Calculated properties

With DFT (PBEsol), we obtain for the (001) surface of B33 ZrNi (Cmcm) (10.1 Å film) a surface energy σ of 2.11 J m⁻².